- trigonal Sr₃Ga₃Ge₂SbO₁₄ (P321), under biaxial strain of -1.5% in the (0001) plane: DFT-r2SCAN lattice constant a 8.254 Å, lattice constant c 5.188 Å, density 5.224 g/cm³, mean distance to the nearest neighbour 1.890 Å, shortest distance from Ga to its first shell of neighbours 1.834 Å, longest distance from Ga to its first shell of neighbours 1.860 Å
- tetragonal MgCaGe₂P₄ (I4̄): PET-OMat-S (machine-learned potential) (remark: doubtful: the cell is unstable against strain in DFT) elastic constant C44 27.18 GPa, Poisson's ratio (Hill average) 0.320, longitudinal speed of sound in a polycrystal 4.954 km/s, transverse speed of sound in a polycrystal 2.549 km/s, elastic Debye temperature 297.9 K